Simulation summary

Calculations on the neutral point defect V_{Cs} in Cs2LiCrI6 (#164) (simulation box of 30 atoms) with GGA-PBEsol (remark: doubtful: the moment doesn't fit the electron count, so bands are partly filled on this k-mesh) yield a net μ_spin per cell of 8.25 μB and a largest on-site spin moment of 2.938 μB.

With r²SCAN, we obtain for a neutral In vacancy in V6PtIn (Pm-3) (32-atom cell) an electronic density of states near the Fermi level (within about 0.4 eV) of 1.196 states/eV per atom.

Calculations on the Ag4ZnIn2 (100) surface (#12) (11.9 Å thick film) with r²SCAN yield a mean nearest-neighbour (NN) spacing of 2.744 angstrom, a slab thickness d between the centres of the outermost atoms of 10.14 angstrom and a shortest interatomic distance of 2.618 angstrom.

With GGA-PBEsol, we obtain for Al2B2P3As (#156) a V/N of 16 Å^3/atom.

With r²SCAN, we obtain for the neutral point defect V_{Br} (site 1 of 2) in Cs2AsBr5 (#107) (simulation box of 32 atoms) (remark: doubtful) a largest on-site spin moment of 0.534 μB.

Calculations on the point defect Ge_{P} in CaPS3 (#14) (substituted fraction x = 1/8) with r²SCAN50 (remark: doubtful) yield a computed max. energy gap near EF of 3.486 eV.

Calculations on the point defect Sn_{As} (site 6 of 6) in InGa3Al2As6 (#1) (substituted fraction x = 1/12) with HSE06 (remark: doubtful: it includes the strain energy of another functional's geometry) yield a substitution energy of 2.6 eV.

Calculations on the neutral point defect Sc_{Ir} in Sc4IrAl3 (#47) (simulation box of 32 atoms) with GGA-PBEsol yield an electronic density of states near the Fermi level (within about 0.4 eV) of 0.626 states/eV per atom.

With HSE06, we obtain for the YHf4Ru5 (110) surface (#123) (6.9 Å thick film) an electronic density of states near the Fermi level (within about 0.2 eV) of 0.575 states/eV per atom.

With LDA, we obtain for K2NaZnF6 (#87) an electronic density of states near the Fermi level (within about 0.4 eV) of 0.614 states/eV per atom.

With HSE06, we obtain for a neutral O interstitial in hexagonal LaBr3 (P63/m) (24-atom cell, Br-rich) (remark: doubtful: it includes the strain energy of another functional's geometry) an E_form of 0.4 eV.

Calculations on the point defect S_{N} (next to 3 Hf and 3 Zr) in Hf2Zr2VN5 (#166) (substituted fraction x = 1/20) with GGA-PBEsol (remark: doubtful: two programs disagree under PBEsol) yield a net μ_spin per cell of 0.845 μB and a largest on-site spin moment of 1.199 μB.

Calculations on the neutral point defect P_{As} in Ba3As2P (#189) (simulation box of 36 atoms) with MS-B86bl yield a computed max. energy gap near EF of 0.687 eV and a computed E_LUMO − E_HOMO of 0.687 eV.

With r²SCAN, we obtain for the point defect Fe_{Ti} (6-fold site) in Ti4AlN3 MAX phase (12.5% Fe substitution) a cell parameter a of 2.987 angstrom, a unit-cell parameter c of 23.38 angstrom, a mean dopant–neighbour distance over the 6 closest atoms of 2.163 angstrom and an atomic volume change ΔΩ/Ω0 of 0.311 %.

With HSE06, we obtain for the neutral point defect Vac_{Pd} in V6RuPd (#200) (32-atom cell, chemical potentials of the pure elements) (remark: doubtful: it includes the strain energy of another functional's geometry) an E_form of 4.9 eV.

Calculations on the NaLi2LaP2 (11-20) surface (#164) (10.7 Å thick film) with HSE12 yield an ionisation energy of 4.2 eV.

With LDA, we obtain for the Mn2Ge (001) surface (#139) (18.4 Å thick film) (remark: doubtful: it includes the strain energy of another functional's geometry) a specific surface energy of 1.1 J/m².

With r²SCAN, we obtain for the neutral point defect Al_{In} (site 7 of 7) in In7AlP6As2 (#160) (simulation box of 48 atoms) an average nearest-neighbor outward relaxation at the defect site of -0.146 angstrom and a max. displacement of host atoms of 0.161 angstrom.

Calculations on the Cu4Al3 (11-20) surface (#160) (4.1 Å thick film) with HSE06 yield a computed electronic band gap of 0.0 eV. In experiments on bulk Cu4Al3 (monoclinic), the band gap is 0 eV (metallic, no gap).

Calculations on the Y5Bi4Se (100) surface (#87) (4.8 Å thick film) with r²SCAN yield an electronic density of states near the Fermi level (within about 0.2 eV) of 0.542 states/eV per atom.

With HSEsol, we obtain for the (11-20) surface of Ga5N2PAs2 (R3m) (7.3 Å film) an ionisation energy of 5.6 eV.

Calculations on SnC5Si2 (#82) with r²SCAN yield a compression modulus of 224 GPa.

Calculations on Cr5Fe3 (#65) with EV93 yield a net magnetic moment μ of 0.8 Bohr magnetons per atom.

With MACE-MPA-0+D3(BJ) (machine-learned potential), we obtain for Li4TeSeO8 (#17) a formation enthalpy of -1.7 eV per atom.